First-principles data

Crystal, Case, Theory, Remark, Result
AlAs, "interstitial Si, charge +2, no free-carrier scattering", PBEsol (partly with r²SCAN force constants) + T-matrix and Boltzmann transport, the same calculation in r2SCAN missed its lab check on dopants that give free carriers; the defect's scattering is probably a little low, defect density required to reduce the lattice thermal conductivity by 10% at 300 K 3.4e+18 cm^-3; defect density required to reduce the lattice thermal conductivity by 50% at 300 K 5.2e+19 cm^-3
(111) CaF2 surface, "reaction Ca* + F* + HCl(g) → CaCl* + HF(g) at a top Ca atom (originally bonded to 7 F), 1.52 nm² cell", r²SCAN+rVV10, not checked against measurements, energy of reaction for ligand uptake -0.19 eV
Pb-doped monoclinic Hf0.5Zr0.5O2 (P21/c) with Pb on 6.25% of cation sites and charge-compensating vacancies on 3.12% of O sites, "stress-free, one quasi-random Hf15Zr15Pb2O62 cell", r²SCAN+rVV10, -, Pb effective coordination number 5.0; average bond distance of Pb to its bonded neighbors 2.393 angstrom; Hf effective coordination number 6.6; average bond distance of Hf to its bonded neighbors 2.124 angstrom; Zr effective coordination number 6.5; average bond distance of Zr to its bonded neighbors 2.136 angstrom
"fluorinated β-Ga2O3(010), with 2.9 terminal F and 8.7 bridging F per nm²", "etch step *GaF3 + HCl(g) → *GaF3-Cl + H (on 1 O) (HCl splitting its H-Cl bond), 1.37 nm² cell", r²SCAN+rVV10, "not checked against measurements; other bonds change too; the product isn't quite the equation's; the surface is metastable, as it has a lower form", relative energy of the product (separated reactants = 0) -0.99 eV